Calculated properties

model 2 of the SiO2/Si(001) interface, Si dangling bond (backed by three Si, a centre of the Pb family) (charge -1; 0.9 Å into the Si from the interface; nearest its centre are Si at 0.0 Å, Si at 2.3 Å and Si at 2.4 Å) in a stack by PBEsol on HSE06 geometries (remark: atoms' shifts narrowly missed their lab check; one small model of the interface) => initial-state Si 2p binding energy shift due to the defect, for a single atom 0.0 Å from the defect centre -1.01 eV, initial-state Si 2p binding energy shift due to the defect, for a single atom 2.3 Å from the defect centre -0.48 eV, defect-induced chemical shift of the silicon 2p binding energy (initial state, one atom, lower-valued of 2 environments at 2.4 Å from the defect centre) -0.61 eV, defect-induced ΔE_B(Si 2p) (initial state, one atom 2.4 Å from the defect center, higher of 2 distinct values there) -0.48 eV, initial-state O 1s binding energy shift due to the defect, for a single atom 3.3 Å from the defect centre -0.37 eV, defect-induced ΔE_B(O 1s) (initial state, averaged over 2 atoms 3.4 Å from the defect center, lower of 2 distinct values there) -0.54 eV
SiO2 on the polar planes of SiC (4H polytype), Si vacancy with added 4 H (charge 0; 3.2 Å into the 4H-SiC from the interface at the Si face (0001) of 4H-SiC; nearest its centre are H at 1.0 Å, H at 1.0 Å and H at 1.0 Å) in a stack by PBEsol on HSE06 geometries (remark: atoms' shifts narrowly missed their lab check; one small model of the interface) => initial-state ΔBE(Si 2p) due to the defect (avg. of 2 atoms, higher ΔBE of 2 site types 3.2 Å from defect center) -0.03 eV, initial-state C 1s binding energy shift due to the defect, for a single atom 3.2 Å from the defect centre 0.15 eV, defect-induced ΔE_B(C 1s) (initial state, averaged over 3 atoms 3.6 Å from the defect center, lower of 2 distinct values there) 0.07 eV, defect-induced ΔE_B(C 1s) (initial state, one atom 3.6 Å from the defect center, higher of 2 distinct values there) 0.10 eV